Calculated properties

r2SCAN predicts that wolframite InTaO₄ (biaxially strained by +1% in the (001) plane, cell otherwise fixed) has a strain energy Es of 3.146 meV per atom and an average in-plane normal stress (+ tensile, − compressive) of 4.069 GPa.
HSE06 predicts that HfZr₃STe₇ in P3m1, trigonal (remark: doubtful: it includes the strain energy of another functional's geometry) has a formation enthalpy of -1.1 eV atom⁻¹.
PBEsol predicts that Ta₂Ti in I4/mmm, tetragonal has a crystallographic density Dx of 13.15 g/cm^3, an average nearest-neighbor distance ⟨dNN⟩ of 2.805 Å, a unit cell dimension a of 3.288 Å, a lattice constant c of 9.577 Å and an average distance from the Ti site to its 8 nearest neighbors of 2.835 Å.
HSE06 gives MgCdZn₅Te₇ in R3m, rhombohedral a lowest ω_opt(Γ) (< 0 if imaginary) of 20.32 cm^-1.
PET-OMat-S (machine-learned potential) gives AuSnSb2 in Cmmm (at 2 GPa) a lowest ω_opt(Γ) (< 0 if imaginary) of 57.68 cm^-1.
r2SCAN predicts that Ti₆Co₄CuAg in I4/mmm, tetragonal has a net magnetic moment μ of 0.4 Bohr magnetons per atom.
PET-OMat-S (machine-learned potential) gives Cd2HgSe3 in Imm2 a mean atomic volume of 30 Å3/atom.
TM gives Y₃NiLi₂Al₃ in P-62m, hexagonal a density of electronic states g(E) within roughly 0.2 eV on either side of the Fermi level of 0.864 states/eV per atom, a spin polarization near the Fermi level of -14.62 % and a maximum atom-resolved spin moment of 0.131 Bohr magnetons.
r2SCAN gives CaLiPb in I4/mmm, tetragonal a formation enthalpy of -0.5 eV atom⁻¹.
r2SCAN+rVV10 predicts that NbF2Cl2 in P2/c (at 4.5 GPa) has a unit cell dimension a of 4.400 Å, a unit-cell parameter b of 7.780 Å, a lattice constant c of 4.955 Å, a crystallographic density Dx of 3.951 g/cm^3 and an average nearest-neighbor distance ⟨dNN⟩ of 2.092 Å.
r2SCAN predicts that Sr₂RhGa in R3m, rhombohedral has a basal-plane ρe-ph at room temperature of 17.72 μΩ cm, a ρc (phonon-limited, 300 K) of 39.02 μΩ cm, an electron-phonon mass enhancement parameter λ of 0.298 and an electronic mean free path ℓ at room temperature of 10.01 nm.
r2SCAN gives KSeO₄ in P-1, triclinic a mean atomic volume of 17 Å3/atom.
HSE06 gives MgCu2GeSeTe3 in Cm a calculated band gap of 1.0 eV.
r2SCAN predicts that La2Pd2Sn in Immm has a mean atomic volume of 24 Å3/atom.
PET-OMAD-S (machine-learned potential) predicts that MgCu₂Cd in Fm-3m, cubic has a GH of 29.13 GPa, a modulus of elasticity (Hill average) of 78.63 GPa, an elastic tensor component C11 of 95.79 GPa, an elastic tensor component C12 of 82.78 GPa, an elastic tensor component C44 of 69.02 GPa and a Poisson's ratio from the Hill-averaged bulk and shear moduli of 0.350.
MACE-MPA-0 (machine-learned potential) gives Al₆WO₁₂ in R-3, rhombohedral a lowest ω_opt(Γ) (< 0 if imaginary) of 188.4 cm^-1.
PBEsol gives WCrB₂ in Amm2, orthorhombic a density of electronic states g(E) within roughly 0.2 eV on either side of the Fermi level of 0.567 states/eV per atom and a Fermi-surface average of vF of 4.208 10⁵ m/s.
PBEsol gives Sc₂SnN in R-3m, rhombohedral a density of electronic states g(E) within roughly 0.2 eV on either side of the Fermi level of 0.278 states/eV per atom, a Fermi-surface average of vF of 5.644 10⁵ m/s, a GH of 73.92 GPa, a modulus of elasticity (Hill average) of 182.8 GPa, an elastic tensor component C11 of 231.9 GPa and an elastic tensor component C12 of 65.04 GPa.
r2SCAN predicts that BaGeS₂ in Pm, monoclinic (remark: without LO-TO splitting) has a maximum zone-center phonon frequency (no LO-TO splitting) of 354 cm^-1.
PBEsol gives InGaBi₂ in P3m1, trigonal a mean atomic volume of 35 Å3/atom.
rSCAN predicts that CaY₂InC in P4/mmm, tetragonal has a formation enthalpy of -0.5 eV atom⁻¹.
PBEsol gives Sc₂SeTe in R3m, rhombohedral (remark: without LO-TO splitting) a maximum zone-center phonon frequency (no LO-TO splitting) of 243 cm^-1.
HSE06 gives ScPd₄AlGa₂ in P4/mmm, tetragonal an incompressibility of 147 GPa.
r2SCAN predicts that KCa₂InI₆ in R3, rhombohedral has a static dielectric constant of 9.
rigid-ion Morse (force field) predicts that SnSiO₄ in I-4, tetragonal (remark: doubtful) has a mean atomic volume of 23 Å3/atom.
MACE-MPA-0 (machine-learned potential) gives Sr₂HfAlO₆ in Fm-3m, cubic a speed of sound (longitudinal, polycrystalline) of 6.213 km s⁻¹, a polycrystalline transverse sound velocity of 3.332 km s⁻¹ and a Debye temperature (elastic) of 475.5 K.
r2SCAN gives RbTlSn₂Cl₆ in R3, rhombohedral (remark: doubtful: it relaxed to a cell whose proportions differ from the given one's by over 8%) a lowest ω_opt(Γ) (< 0 if imaginary) of 35.30 cm^-1, a direction-averaged optical dielectric constant of 3.452 and a n_avg (long-wavelength limit, mean over directions) of 1.858.
r2SCAN0 gives half-Heusler ScRhTe a calculated band gap of 1.9 eV.
LDA predicts that AlB2 in P6/mmm (+2.4% uniaxial strain along [11-20]) has a density of electronic states g(E) within roughly 0.2 eV on either side of the Fermi level of 0.122 states/eV per atom, a strain energy Es of 8.138 meV per atom and an applied uniaxial stress (σ > 0 for tension) of 12.71 GPa.
r2SCAN gives SrPbHf₂O₆ in Imm2, orthorhombic (+2% [001] uniaxial strain) a mean atomic volume of 14 Å3/atom.
PBEsol predicts that La₂GaSn in Amm2, orthorhombic has a mean atomic volume of 29 Å3/atom.
PBEsol predicts that Ti₂NiAu in P4mm, tetragonal has a density of electronic states g(E) within roughly 0.2 eV on either side of the Fermi level of 0.763 states/eV per atom, a Fermi-surface average of vF of 2.883 10⁵ m/s, a GH of 65.80 GPa, a modulus of elasticity (Hill average) of 173.8 GPa, an elastic tensor component C11 of 209.7 GPa and an elastic tensor component C12 of 135.2 GPa.